First-principles data

Crystal & System & Theory & Calculated minimum direct band gap [eV] \\
\hline
GaTe & ultrathin sheet, two layers, turned 180°, Te over a hollow & DFT (LDA) & 1.095 \\
BiSbS$_{3}$ & ultrathin sheet & r2SCAN+D3(BJ) & 1.431 \\
SnS2 & sheet, two layers, parallel, S over a deeper S & HSEsol & 2.509 \\
BiSbSeTe$_{2}$ & ultrathin sheet, two layers, parallel, Te over Sb & PBE+D3(BJ) & 0.582 \\
ordered GaTe$_{0.5}$Se$_{0.5}$ & ultrathin sheet, two layers, parallel, Te over a hollow & LDA+SOC & 0.559 \\
WSeTe & ultrathin sheet, two layers, turned 180°, Te over Se & rVV10 & 0.901 \\
InS & ultrathin sheet, two layers, turned 180°, S over S & optB88-vdW & 1.288 \\
Sb2Se2Te & sheet, two layers, parallel, Se over Te & DFT (LDA) & 0.519 \\
WSSe & ultrathin sheet, two layers, parallel, S over a hollow & vdW-DF-cx & 1.222 \\
MoSSe & ultrathin sheet, two layers, parallel, Se over Mo & DFT-HSE06 & 1.425 \\
ordered InSe$_{0.5}$S$_{0.5}$ & ultrathin sheet, two layers, parallel, S over a hollow & HSE06@PBE & 1.873 \\
Bi$_{2}$S$_{3}$ & ultrathin sheet & rev-vdW-DF2 & 1.489 \\